At the r²SCAN+rVV10 level, C$_{11}$H$_{18}$N$_{6}$ (P$\bar{1}$) shows a valence-band hole effective mass at an angle of 6° to a of 2.1 mₑ and a b-axis hole effective mass of 5.6 mₑ.

At the r2SCAN level, Al$_{3}$PdSc$_{2}$ (P6$_{3}$/mmc) shows a mean atomic volume of 17.4 Å3/atom.

According to r²SCAN+rVV10, CaCl$_{6}$Tc (C2/m) has a minimum technetium–chlorine bond distance d$_{min}$ of 2.36 Å and a minimum calcium–chlorine bond distance d$_{min}$ of 2.75 Å.

At the r²SCAN+U level, NNa$_{3}$O$_{9}$P$_{3}$V (P2$_{1}$3) shows an electron effective mass for density of states calculations of 27 mₑ, an effective DOS N$_{c}$ (T = 300 K) of 3.6e+21 per cm³, an energy difference from the first conduction band to the next with the same spin of 0.00 eV, a ΔE from CBM to opposite-spin CBM of 1.22 eV, a hole effective mass m$_{p}$* of 15 mₑ and a m$_{dh}$* of 8.7 mₑ.

According to r²SCAN+U shifted to the HSE06 gap, CaCoF$_{6}$Tl$_{2}$ (R$\bar{3}$m) has a direct optical absorption onset E$_{onset}$ at 10 μm⁻¹ of 5.61 eV, an absorption coefficient at 589 nm from direct transitions of 0.00 per μm and a photovoltaic efficiency limit of a 0.5 μm film from direct optical transitions of 0.0 %.

At the r²SCAN+rVV10 shifted to the HSE06 gap level, K3Na2TlBr6 (C2/m) shows a direct optical absorption onset E$_{onset}$ at 1 μm⁻¹ of 4.63 eV, a calculated absorption threshold measured from the band-gap energy of 0.05 eV, a direct optical absorption onset E$_{onset}$ at 10 μm⁻¹ of 5.16 eV, an absorption coefficient at 589 nm from direct transitions of 0.00 per μm and a photovoltaic efficiency limit of a 0.5 μm film from direct optical transitions of 0.0 %.

According to r²SCAN+rVV10, C$_{20}$H$_{14}$Co (P$\bar{1}$) has an electron effective mass for density of states calculations of 6.6 mₑ, an effective DOS N$_{c}$ (T = 300 K) of 4.3e+20 per cm³, an energy difference from the first conduction band to the next with the same spin of 0.01 eV, a m$_{dh}$* of 18 mₑ, an effective density of states in the valence band at 300 K of 1.9e+21 per cm³ and an energy separation to the next valence band of the same spin of 0.00 eV.

According to r2SCAN, Mo$_{2}$O$_{8}$SmTl (P4/nnc) has an electron occupation of the 4d subshell per molybdenum atom of 3.4, an occupied Mo 4d band center relative to the valence band maximum of -3.87 eV, an electron occupation of the 2p subshell per oxygen atom of 4.7 and an occupied O 2p band center relative to the valence band maximum of -2.15 eV.

At the r2SCAN level, Ga$_{5}$GeMg$_{6}$ (Cmmm) shows a reflectivity at 450 nm of 70 %, a reflectivity at 550 nm of 69 %, a reflectivity at 633 nm of 72 % and a reflectivity at 650 nm of 72 %.

According to r2SCAN, CuFe$_{4}$Ta (F$\bar{4}$3m) has an Im ε$_{inter}$ at ħω = 0.5 eV of 57, an Im ε$_{inter}$ at ħω = 0.75 eV of 75, an Im ε$_{inter}$ at ħω = 1 eV of 47, an Im ε$_{inter}$ at ħω = 1.25 eV of 45, an Im ε$_{inter}$ at ħω = 1.5 eV of 37 and an Im ε$_{inter}$ at ħω = 2 eV of 28.

According to HSE06, Bi$_{2}$CeRb$_{3}$Se$_{6}$ (C2/m) has a calculated VBM–CBM gap of 2.64 eV.

At the r2SCAN level, CoGa$_{3}$GeY (I4mm) shows an elastic shear modulus of 56.9 GPa, a Young's modulus of elasticity of 143 GPa, a lateral contraction ratio ν of 0.26, a ρ of 6.90 g/cm3, a bulk modulus of 97.1 GPa and an A$_{U}$ of 0.13.

At the r2SCAN level, Co$_{4}$MgS$_{8}$Zn (F$\bar{4}$3m) shows a mean atomic volume of 16.2 Å3/atom.

At the r2SCAN level, hexagonal epsilon-niobium(III) nitride shows an electron occupation of the 4d subshell per niobium atom of 3.5, a niobium 4d band centre (filled states only, Fermi level at zero) of -4.13 eV, an electron occupation of the 2p subshell per nitrogen atom of 4.1 and a nitrogen 2p band centre (filled states only, Fermi level at zero) of -5.98 eV.

At the r2SCAN level, MgNi$_{9}$Ta$_{2}$ (P4/mmm) shows an Im ε$_{inter}$ at ħω = 3 eV of 23 and an Im ε$_{inter}$ at ħω = 5 eV of 7.8.

At the r2SCAN level, Ca3Cu2Ge4 (C2/m) shows a Fermi-level density of states of 0.36 per eV per atom.